First-principles data

Bi2Ge3O9 (P63/m)
functional: HSE06
calculated direct gap E_g^dir: 4.48 eV

ordered Mg0.8Zn0.2Se (Cmc21, No. 36)
functional: HSE06
calculated direct gap E_g^dir: 3.30 eV
mass density: 3.60 g/cm³
energy above the convex hull of competing phases: 7 meV/atom

Ca3Zr2O7 (I4/mmm, No. 139)
functional: HSE06
calculated direct gap E_g^dir: 5.09 eV

SrCa4O5 (C2/m)
functional: HSE06
calculated direct gap E_g^dir: 5.48 eV
calculated E_g^SOC: 5.14 eV